Relaxed structures from a DFT study of Si on P's site at the P core of the perfect 60° dislocation in GaP (F-43m)

They can include metastable forms and reference structures, such as a clean host or a free molecule. Learned potentials proposed many of the starting structures, and made any amorphous part.

The defect in the dipole's cell (Ga288P287Si, charge -1), relaxed in r2SCAN:
576
Lattice="18.2202 -18.9769 -0.8794 21.7806 18.9769 0.4988 0 0 15.4207" pbc="T T T"
P 23.852 -0.411 -0.224
P 22.121 -3.561 0.005
Ga 17.615 -2.767 -0.011
Ga 24.335 -2.755 0.008
P 20.068 -6.721 0.147
Ga 22.284 -5.93 0.127
P 15.467 -3.605 0.072
P 19.861 -16.212 0.189
Ga 15.509 -15.417 0.244
Ga 22.156 -15.417 0.191
P 22.304 -13.039 0.217
Ga 24.577 -12.274 0.235
Ga 17.871 -12.249 0.244
P 17.908 -9.888 0.245
P 24.622 -9.874 0.214
Ga 20.124 -9.087 0.204
P 26.879 -6.645 0.191
Ga 15.633 -5.951 0.203
P 29.165 -3.29 0.176
P 15.654 -13.058 0.301
Ga 26.877 -9.071 0.253
Ga 29.131 -5.755 0.254
P 10.629 -0.666 0.27
Ga 13.527 -9.116 0.358
P 13.469 -6.79 0.361
Ga 11.16 -2.937 0.392
P 11.33 -9.895 0.479
Ga 31.62 -2.632 0.469
Ga 9.109 -6.143 0.574
P 38.888 -0.42 0.633
P 6.881 -6.789 0.69
P 9.081 -3.871 0.701
P 32.246 -0.31 0.704
Ga 34.56 0.427 0.664
Ga 4.981 -2.745 0.849
P 35.065 2.759 0.803
Ga 33.123 6.772 0.921
P 5.499 -0.427 1.017
Ga 1.174 0.419 1.008
Ga 30.908 3.815 0.963
P 30.897 6.11 1.02
Ga 7.853 0.319 1.059
P 8.487 2.671 1.078
P 28.749 3.008 1.116
Ga 28.667 9.881 1.121
Ga 10.899 3.319 1.229
P 10.883 5.782 1.211
Ga 26.498 6.808 1.195
P 13.133 9.089 1.232
P 26.46 9.129 1.214
P 24.337 5.951 1.306
Ga 13.123 6.661 1.282
P 19.872 9.08 1.329
Ga 15.387 9.879 1.303
Ga 22.088 9.887 1.305
P 22.144 12.246 1.334
P 15.449 12.272 1.309
Ga 24.361 13.067 1.296
P 15.62 2.728 1.412
Ga 17.832 3.544 1.439
Ga 24.462 3.602 1.364
P 17.693 5.916 1.359
Ga 19.909 6.714 1.355
Ga 17.721 13.036 1.351
P 17.914 15.405 1.411
P 24.53 15.42 1.372
Ga 20.203 16.214 1.418
P 13.871 -0.508 1.506
P 22.314 2.754 1.452
Ga 16.014 0.368 1.597
P 20.53 -0.42 1.68
P 27.161 -0.335 1.703
Ga 22.695 0.407 1.663
P 18.758 -3.571 1.938
Ga 20.943 -2.767 1.903
P 25.573 -3.508 1.978
Ga 14.336 -2.809 1.979
Ga 27.827 -2.652 2.032
Ga 29.072 0.875 1.96
Ga 18.795 -15.408 2.124
Ga 21.2 -12.246 2.145
P 21.245 -9.873 2.133
Ga 23.485 -9.086 2.131
P 16.746 -6.741 2.13
P 23.448 -6.703 2.07
Ga 18.934 -5.931 2.066
Ga 25.684 -5.893 2.095
P 16.545 -16.232 2.158
P 18.957 -13.042 2.164
Ga 14.602 -12.238 2.242
P 27.998 -9.91 2.198
Ga 16.811 -9.092 2.177
P 30.265 -6.611 2.212
P 14.615 -9.899 2.271
Ga 12.367 -6.021 2.304
P 12.246 -3.705 2.298
Ga 10.23 -9.152 2.43
Ga 32.554 -5.883 2.351
P 32.711 -3.495 2.403
P 10.199 -6.852 2.487
Ga 35.06 -2.751 2.464
Ga 5.84 -5.964 2.642
P 35.57 -0.416 2.58
Ga 37.86 0.403 2.569
P 5.936 -3.641 2.741
Ga 8.139 -2.928 2.655
Ga 31.362 0.695 2.674
Ga 34.104 3.645 2.749
P 34.178 5.972 2.828
Si 8.839 -0.683 2.933
P 2.202 -0.401 2.929
P 31.901 2.966 2.86
Ga 4.508 0.4 2.961
P 5.026 2.746 2.993
Ga 7.387 3.475 3.028
P 7.468 5.88 3.049
Ga 29.806 6.841 2.971
P 29.775 9.146 3.027
Ga 27.65 3.766 3.064
P 27.61 6.075 3.106
Ga 9.752 6.63 3.119
Ga 12.007 9.928 3.14
P 12.172 2.61 3.197
P 14.304 5.891 3.232
Ga 23.227 6.739 3.238
P 16.518 9.083 3.239
P 23.183 9.091 3.225
Ga 25.376 9.912 3.158
P 25.409 12.247 3.206
P 25.572 2.807 3.297
Ga 14.398 3.496 3.299
P 21.037 5.923 3.287
Ga 16.539 6.699 3.273
Ga 18.758 9.87 3.257
P 18.822 12.24 3.275
Ga 21.064 13.044 3.272
P 21.257 15.405 3.336
Ga 23.508 16.239 3.316
Ga 12.662 0.232 3.355
P 19.001 2.751 3.39
Ga 21.185 3.563 3.365
P 17.201 -0.424 3.574
P 23.852 -0.411 3.631
Ga 19.369 0.396 3.568
Ga 25.981 0.483 3.584
Ga 17.614 -2.765 3.844
P 15.467 -3.606 3.924
P 22.12 -3.561 3.859
Ga 24.335 -2.754 3.863
P 19.861 -16.212 4.044
Ga 22.156 -15.417 4.04
P 20.067 -6.72 4.001
P 26.879 -6.645 4.046
Ga 22.283 -5.93 3.982
P 29.164 -3.29 4.031
Ga 15.509 -15.417 4.098
P 22.304 -13.039 4.071
Ga 24.577 -12.274 4.089
Ga 17.871 -12.249 4.098
P 17.908 -9.887 4.1
P 24.622 -9.874 4.069
Ga 20.124 -9.087 4.058
Ga 26.877 -9.071 4.108
Ga 15.633 -5.951 4.057
Ga 29.131 -5.755 4.109
P 10.726 -0.642 4.144
P 15.654 -13.058 4.156
Ga 13.527 -9.115 4.213
P 13.468 -6.789 4.214
P 11.331 -9.896 4.335
Ga 11.18 -2.904 4.254
Ga 31.619 -2.632 4.324
Ga 9.111 -6.119 4.447
P 6.887 -6.781 4.545
P 9.092 -3.841 4.546
P 38.888 -0.42 4.488
Ga 34.56 0.427 4.519
P 32.246 -0.31 4.559
Ga 4.983 -2.744 4.687
P 35.065 2.759 4.657
Ga 7.901 0.284 4.845
Ga 30.908 3.815 4.818
Ga 33.124 6.771 4.776
P 5.51 -0.434 4.896
Ga 1.173 0.419 4.861
P 30.898 6.109 4.875
P 8.496 2.647 4.976
P 28.749 3.008 4.971
Ga 28.67 9.887 4.977
Ga 10.898 3.316 5.082
P 10.883 5.781 5.065
Ga 13.123 6.661 5.136
Ga 26.499 6.811 5.051
P 13.133 9.089 5.088
P 26.463 9.133 5.069
Ga 24.362 13.068 5.149
Ga 24.462 3.604 5.219
P 17.695 5.919 5.214
P 24.338 5.953 5.161
Ga 19.91 6.715 5.211
P 19.873 9.081 5.185
Ga 15.387 9.879 5.158
Ga 22.089 9.888 5.161
P 22.144 12.247 5.19
P 15.449 12.272 5.164
Ga 17.721 13.036 5.206
P 24.532 15.42 5.228
P 15.625 2.73 5.266
P 22.315 2.755 5.307
Ga 17.834 3.547 5.294
P 17.914 15.405 5.266
Ga 20.202 16.214 5.273
P 13.912 -0.507 5.374
P 20.53 -0.419 5.537
Ga 16.042 0.373 5.471
Ga 22.696 0.408 5.519
P 27.161 -0.335 5.558
P 18.759 -3.571 5.793
P 25.573 -3.508 5.834
Ga 14.349 -2.81 5.839
Ga 20.943 -2.766 5.758
Ga 29.071 0.875 5.816
P 23.447 -6.702 5.925
Ga 18.935 -5.93 5.92
Ga 25.683 -5.893 5.95
Ga 27.826 -2.652 5.887
P 16.544 -16.232 6.013
Ga 18.794 -15.408 5.978
P 18.956 -13.042 6.018
Ga 21.199 -12.246 5.998
P 21.245 -9.872 5.988
Ga 16.811 -9.092 6.032
Ga 23.484 -9.086 5.986
P 16.746 -6.741 5.985
Ga 14.602 -12.238 6.097
P 14.616 -9.899 6.125
P 27.997 -9.911 6.054
P 30.264 -6.612 6.067
Ga 12.375 -6.028 6.162
Ga 32.554 -5.883 6.207
P 12.26 -3.714 6.151
Ga 10.232 -9.157 6.286
P 10.206 -6.857 6.344
P 32.711 -3.495 6.258
Ga 35.06 -2.752 6.319
P 35.569 -0.417 6.435
Ga 37.86 0.403 6.424
Ga 5.849 -5.958 6.494
Ga 8.154 -2.955 6.51
Ga 31.361 0.695 6.529
P 5.937 -3.624 6.592
Ga 34.104 3.645 6.604
P 31.901 2.966 6.715
P 34.178 5.972 6.683
P 8.772 -0.687 6.848
P 2.19 -0.4 6.79
Ga 4.489 0.405 6.805
P 5.017 2.749 6.848
Ga 29.806 6.841 6.826
Ga 7.373 3.485 6.881
Ga 27.651 3.766 6.92
P 7.465 5.886 6.909
P 29.776 9.146 6.882
P 12.169 2.609 7.045
P 27.61 6.076 6.962
Ga 9.751 6.628 6.972
Ga 12.007 9.927 6.995
Ga 25.381 9.918 7.012
P 14.302 5.887 7.086
P 21.039 5.926 7.143
Ga 16.538 6.696 7.128
Ga 23.229 6.742 7.093
P 16.517 9.081 7.094
P 23.186 9.095 7.08
Ga 18.757 9.869 7.113
P 18.822 12.24 7.131
P 25.416 12.256 7.061
Ga 21.063 13.043 7.127
Ga 12.61 0.232 7.155
P 19.003 2.752 7.246
P 25.573 2.808 7.153
Ga 14.402 3.491 7.151
Ga 21.187 3.565 7.22
P 21.256 15.405 7.192
Ga 23.507 16.239 7.169
P 17.214 -0.425 7.441
Ga 19.379 0.398 7.432
Ga 25.981 0.484 7.44
P 23.852 -0.41 7.487
P 22.121 -3.56 7.714
Ga 17.621 -2.768 7.702
Ga 24.335 -2.754 7.718
Ga 22.283 -5.928 7.836
P 15.475 -3.608 7.784
P 19.856 -16.21 7.9
Ga 22.15 -15.414 7.895
P 22.302 -13.037 7.927
Ga 24.573 -12.27 7.946
P 24.621 -9.872 7.925
Ga 20.123 -9.086 7.913
P 20.068 -6.72 7.856
P 26.879 -6.645 7.901
Ga 15.638 -5.952 7.915
P 29.164 -3.291 7.886
Ga 15.509 -15.417 7.953
P 15.654 -13.058 8.01
Ga 17.871 -12.248 7.952
P 17.908 -9.887 7.954
Ga 26.876 -9.071 7.963
Ga 29.131 -5.756 7.965
P 10.662 -0.657 7.987
Ga 13.529 -9.118 8.069
P 13.473 -6.793 8.072
Ga 11.186 -2.926 8.097
P 11.333 -9.898 8.191
Ga 31.619 -2.632 8.179
Ga 9.11 -6.124 8.293
P 38.882 -0.42 8.346
P 6.886 -6.78 8.399
P 9.093 -3.838 8.407
P 32.245 -0.311 8.414
Ga 34.558 0.426 8.373
Ga 4.987 -2.748 8.544
P 35.065 2.758 8.512
Ga 33.124 6.77 8.632
P 5.514 -0.428 8.738
Ga 7.871 0.291 8.747
Ga 1.165 0.421 8.719
Ga 30.908 3.815 8.673
P 30.898 6.109 8.73
P 8.488 2.632 8.816
P 28.75 3.008 8.826
Ga 28.671 9.886 8.831
Ga 10.908 3.31 8.937
P 10.88 5.774 8.92
Ga 26.5 6.812 8.906
P 13.131 9.085 8.943
P 26.464 9.134 8.924
P 24.339 5.954 9.017
Ga 13.122 6.656 8.991
P 19.874 9.081 9.04
Ga 15.385 9.876 9.013
Ga 22.09 9.888 9.015
P 22.146 12.248 9.044
P 15.448 12.27 9.019
Ga 24.364 13.069 9.004
P 15.621 2.726 9.121
Ga 17.833 3.543 9.149
Ga 24.463 3.605 9.075
P 17.693 5.915 9.069
Ga 19.909 6.714 9.065
Ga 17.72 13.035 9.061
P 17.912 15.404 9.122
P 24.534 15.423 9.082
Ga 20.2 16.214 9.128
P 13.867 -0.515 9.206
P 22.316 2.755 9.163
Ga 16.011 0.367 9.31
P 20.534 -0.419 9.397
P 27.162 -0.335 9.413
Ga 22.699 0.409 9.377
Ga 20.946 -2.767 9.615
P 18.762 -3.572 9.651
P 25.573 -3.508 9.689
Ga 14.346 -2.81 9.691
Ga 27.827 -2.652 9.742
Ga 29.072 0.875 9.672
Ga 18.791 -15.405 9.834
P 21.244 -9.87 9.843
Ga 23.482 -9.08 9.84
P 16.748 -6.742 9.842
P 23.446 -6.699 9.779
Ga 18.937 -5.931 9.777
Ga 25.683 -5.892 9.805
P 16.542 -16.231 9.869
P 18.954 -13.04 9.874
Ga 21.196 -12.244 9.854
P 27.996 -9.915 9.909
Ga 16.812 -9.093 9.888
P 30.264 -6.614 9.922
Ga 14.603 -12.24 9.953
P 14.618 -9.902 9.982
Ga 12.373 -6.028 10.014
P 12.255 -3.711 10.006
Ga 10.23 -9.154 10.139
Ga 32.553 -5.884 10.062
P 32.709 -3.496 10.114
P 10.203 -6.851 10.195
Ga 35.058 -2.752 10.175
P 35.565 -0.417 10.291
Ga 37.853 0.404 10.28
Ga 5.847 -5.962 10.351
Ga 8.148 -2.969 10.378
Ga 31.362 0.694 10.384
P 5.931 -3.626 10.451
Ga 34.105 3.642 10.459
P 34.18 5.969 10.537
P 2.2 -0.398 10.638
P 31.901 2.965 10.57
P 8.767 -0.703 10.704
Ga 4.5 0.409 10.665
P 5.013 2.752 10.702
Ga 7.368 3.474 10.736
Ga 29.807 6.841 10.68
P 29.775 9.147 10.737
Ga 27.651 3.767 10.775
P 7.465 5.878 10.758
P 27.611 6.076 10.817
Ga 9.751 6.624 10.828
P 12.17 2.607 10.905
P 14.301 5.886 10.942
Ga 23.228 6.741 10.948
P 16.517 9.08 10.949
P 23.186 9.095 10.936
Ga 12.006 9.924 10.851
Ga 25.38 9.916 10.868
P 25.414 12.255 10.916
Ga 12.621 0.233 11.024
P 25.573 2.808 11.008
Ga 14.403 3.491 11.008
P 21.038 5.924 10.998
Ga 16.538 6.695 10.983
Ga 18.757 9.869 10.968
P 18.822 12.24 10.985
Ga 21.064 13.044 10.981
P 21.257 15.406 11.045
Ga 23.508 16.24 11.024
P 19 2.75 11.101
Ga 21.186 3.563 11.075
P 17.194 -0.426 11.286
P 23.854 -0.411 11.343
Ga 19.365 0.396 11.282
Ga 25.983 0.484 11.296
P 15.469 -3.606 11.638
P 22.122 -3.561 11.571
Ga 17.616 -2.767 11.556
Ga 24.337 -2.754 11.574
P 20.069 -6.721 11.713
Ga 22.284 -5.929 11.693
P 29.164 -3.291 11.741
P 19.856 -16.21 11.753
Ga 15.509 -15.417 11.81
Ga 22.148 -15.412 11.754
P 22.301 -13.035 11.78
Ga 24.571 -12.264 11.794
Ga 17.871 -12.249 11.81
P 17.909 -9.888 11.811
P 24.62 -9.868 11.775
Ga 20.124 -9.087 11.769
Ga 26.877 -9.071 11.817
P 26.879 -6.645 11.756
Ga 15.636 -5.952 11.769
Ga 29.131 -5.756 11.819
P 10.664 -0.657 11.833
P 15.654 -13.058 11.867
Ga 13.529 -9.118 11.923
P 13.471 -6.792 11.925
P 11.333 -9.9 12.041
Ga 11.181 -2.928 11.956
Ga 31.619 -2.632 12.035
Ga 9.108 -6.126 12.15
P 38.883 -0.42 12.196
Ga 34.558 0.426 12.231
P 6.884 -6.782 12.256
P 9.09 -3.84 12.271
P 32.244 -0.31 12.27
Ga 4.983 -2.748 12.407
P 35.065 2.759 12.369
Ga 30.908 3.814 12.528
Ga 33.125 6.768 12.484
P 5.513 -0.428 12.596
Ga 7.871 0.292 12.607
Ga 1.166 0.422 12.569
P 30.898 6.108 12.584
P 8.487 2.633 12.669
P 28.75 3.007 12.681
Ga 28.67 9.885 12.687
Ga 10.907 3.309 12.797
P 10.88 5.773 12.777
Ga 13.122 6.655 12.848
Ga 26.499 6.811 12.761
P 13.131 9.085 12.798
P 26.463 9.133 12.78
Ga 24.462 3.604 12.93
P 17.692 5.915 12.924
P 24.338 5.953 12.872
Ga 19.909 6.713 12.921
P 19.873 9.08 12.895
Ga 15.385 9.876 12.868
Ga 22.089 9.887 12.871
P 22.145 12.248 12.899
P 15.448 12.27 12.874
Ga 17.72 13.035 12.916
Ga 24.363 13.068 12.861
P 24.531 15.423 12.937
P 15.619 2.726 12.977
P 22.315 2.755 13.017
Ga 17.832 3.542 13.005
P 17.913 15.404 12.976
Ga 20.201 16.214 12.983
P 13.857 -0.512 13.074
P 20.53 -0.42 13.246
Ga 16.005 0.366 13.167
Ga 22.695 0.408 13.229
P 27.162 -0.336 13.269
P 18.758 -3.571 13.505
P 25.574 -3.509 13.544
Ga 14.341 -2.81 13.547
Ga 20.943 -2.767 13.469
Ga 29.072 0.875 13.528
P 23.448 -6.703 13.636
Ga 18.935 -5.931 13.632
Ga 27.827 -2.653 13.598
P 16.544 -16.232 13.725
Ga 18.795 -15.408 13.691
P 18.957 -13.042 13.73
Ga 21.199 -12.246 13.711
P 21.245 -9.873 13.699
Ga 16.811 -9.092 13.743
Ga 23.484 -9.085 13.697
P 16.746 -6.741 13.697
Ga 25.684 -5.894 13.66
Ga 14.602 -12.238 13.808
P 14.616 -9.9 13.837
P 27.998 -9.911 13.763
P 30.265 -6.612 13.777
Ga 12.372 -6.029 13.869
Ga 32.554 -5.883 13.917
P 12.251 -3.711 13.863
Ga 10.232 -9.163 13.99
P 10.206 -6.865 14.044
P 32.711 -3.495 13.969
Ga 35.06 -2.752 14.03
P 35.57 -0.417 14.146
Ga 37.86 0.403 14.135
Ga 5.844 -5.965 14.21
Ga 8.138 -2.97 14.246
Ga 31.362 0.695 14.241
P 5.924 -3.631 14.31
Ga 34.104 3.645 14.315
P 31.901 2.966 14.425
P 34.178 5.972 14.394
P 2.191 -0.399 14.488
Ga 4.486 0.409 14.522
Ga 29.806 6.839 14.535
P 8.729 -0.699 14.56
P 5.016 2.753 14.556
Ga 7.368 3.501 14.585
Ga 27.651 3.765 14.629
P 7.462 5.897 14.604
P 29.775 9.144 14.592
P 27.61 6.074 14.671
Ga 9.751 6.63 14.684
Ga 12.007 9.927 14.706
Ga 25.378 9.915 14.723
P 12.166 2.605 14.764
P 14.3 5.885 14.798
Ga 16.537 6.695 14.839
Ga 23.228 6.74 14.803
P 16.517 9.079 14.804
P 23.184 9.093 14.791
Ga 18.756 9.868 14.823
P 18.821 12.239 14.84
P 25.411 12.252 14.772
Ga 21.063 13.043 14.837
Ga 12.601 0.226 14.899
P 25.572 2.807 14.863
Ga 14.399 3.489 14.865
Ga 21.185 3.563 14.93
P 21.037 5.924 14.853
P 21.256 15.405 14.9
Ga 23.507 16.239 14.882
P 19 2.751 14.956
P 17.198 -0.426 15.137
Ga 19.368 0.396 15.134
Ga 25.981 0.483 15.15
